DFT results

Within GGA-PBEsol, Nb randomly substituted for Ir in iridium (Fm-3m, #225) (2.9 defects per 100 lattice sites) is found to have a minimum Nb–Nb nearest-neighbor distance of 2.87 Å, a smallest separation between any niobium atom and its nearest iridium neighbour of 2.64 Å and a minimum Ir–Ir nearest-neighbor distance of 2.65 Å.